Calculated properties

crystal & system & method & remark & result \\
\hline
amorphous SiO2 with 4.1 F per nm² & C atom (bonded to H and 2 N) of intact adsorbed imidazole, coverage 0.69 per nm² & r2SCAN on r2SCAN+rVV10 geometries & one small patch, and a learned potential made the glass; the surface is metastable, as it has a lower form & C Bader charge (ground state) 1.14 e; final-state partial charge on C from Bader analysis, including the charge of the core hole -0.16 e; screening electrons gained by the adsorbate with the core hole (Bader count, which overstates charge transfer) 0.14 \\
Sc + Tl system (two neutral atoms in free space) & most stable electronic state found & scalar-relativistic r2SCAN & - & energy difference ΔE between the second-lowest and lowest electronic configurations found at a separation of 0.45 Å 0.75 eV; energy difference ΔE between the second-lowest and lowest electronic configurations found at a separation of 0.5 Å 0.90 eV; energy difference ΔE between the second-lowest and lowest electronic configurations found at a separation of 0.6 Å 0.04 eV; energy difference ΔE between the second-lowest and lowest electronic configurations found at a separation of 0.9 Å 0.21 eV; energy difference ΔE between the second-lowest and lowest electronic configurations found at a separation of 1 Å 0.09 eV; energy difference ΔE between the second-lowest and lowest electronic configurations found at a separation of 1.1 Å 0.01 eV \\
gas-phase reaction WCl4(NH2)2 → WCl4(NH2) + NH2 & - & CCSD(T)//PBE0-D3(BJ) & not checked against measurements & bond dissociation enthalpy at 298 K 220.1 kJ/mol \\
NH3-assisted hydrolysis of the Si–H bond of the silicon cluster model SiH(SiH3)2-H in aqueous solution & with 3 extra explicit water molecules and 1 M etchant, via an associative route & ωB97M-V/SMD//B3LYP-D4 & this method missed its lab check & electronic complexation energy (reactant complex minus separated reactants) -22.5 kJ/mol; electronic energy of the first saddle point (Si–O bond making with H transfer) relative to the separated-reactant asymptote 15.7 kJ/mol; relative electronic energy of the adduct intermediate (separated reactants set to zero) 10.8 kJ/mol; electronic energy of the second transition state (Si–H bond breaking with hydrogen transfer) with respect to the isolated reactants 48.0 kJ/mol; product complex (PC) electronic energy relative to infinitely separated reactants -52.6 kJ/mol \\